Simulation summary

Within r2SCAN+rVV10, BiOI on HfNI (remark: unreliable, as it has next to no gap) is found to have an interface dipole of 0.034 eV.